Simulation summary

According to r²SCAN+rVV10, Fe-site Rh (Rh_Fe) (site 2 of 2) in FeSi₂ (iron disilicide) (space group Cmce) (1 out of 8) has a total magnetization of the cell of 1 μB and a largest single-site spin moment (m_max) of 0.540 μB.

According to r²SCAN, neutral interstitial Se (Seᵢ) in MoS₆Se₂Ta₃ (space group Imm2) (24-atom host supercell, chemical potentials taken from the elemental phases) (remark: doubtful: it includes the strain energy of another functional's geometry) has a formation energy E_f of 2.3 eV.

According to HSE06, a (110) slab of Ir₈Ru (t_film ≈ 12 Å, surface ∥ parent {100}_cubic, outermost Ir → Co) has a magnetic moment per atom of 1.0 Bohr magnetons per atom.

At the HSE06 level, Pb substituting for Na in K2NaInBr4 (space group P2/m) (1 in 4) shows a theoretical largest eigenvalue gap in the neighborhood of the Fermi level of 2.013 eV, a theoretical ε(lowest unoccupied) − ε(highest occupied) of 1.292 eV, a total magnetization of the cell of 1 μB and a largest single-site spin moment (m_max) of 0.411 μB.

At the GGA-PBEsol level, a neutral Ta vacancy (V_Ta) in K₃NbO₉Ta₂ (space group Cmmm) (simulation box of 30 atoms) shows a total magnetization of the cell of 5 μB and a largest single-site spin moment (m_max) of 0.729 μB.

At the r²SCAN level, a neutral Al vacancy (V_Al) (site 2 of 2) in Al₃Ba₂ (space group P1̄) (simulation box of 30 atoms) shows an avg. 1NN radial relaxation around the defect (+ outward, − inward) of -0.023 Å and a maximum displacement of a host atom from its unrelaxed position of 0.291 Å.

At the GGA-PBEsol level, ZrTiCuAu3 (space group Imm2) shows a theoretical E_g of 0.0 eV.

At the HSE06 level, a neutral Ga antisite on the In site (Ga_In) (next to 4 Sb) in As₂GaIn₄Sb₃ (space group I4̄m2) (simulation box of 30 atoms) shows a theoretical ε(lowest unoccupied) − ε(highest occupied) of 0.091 eV.